First-principles data

[r²SCAN] Pt3Sb2 (P-3m1): Pt 5d electron count per atom (filled states) = 9.1, occupied Pt 5d band center relative to the Fermi level = -3.59 eV, Sb 5s electron count per atom (filled states) = 1.7, occupied Sb 5s band center relative to the Fermi level = -10.04 eV, Sb 5p electron count per atom (filled states) = 3.1, occupied Sb 5p band center relative to the Fermi level = -4.65 eV
[r2SCAN+U] RbTlUCl6 (P-31c): ⟨q_Bader⟩(Rb) = 0.90 e, ⟨q_Bader⟩(Tl) = 0.78 e, ⟨q_Bader⟩(U) = 2.44 e, ⟨q_Bader⟩(Cl) = -0.69 e
[r²SCAN] Cs₃KRe₂O₈ (C2/m, #12): me* = 11.00 mₑ
[r²SCAN] Pt9Zn2Sn (P4/mmm): worst-axis ρ0λ = 16.8 ×10⁻¹⁶ Ω m²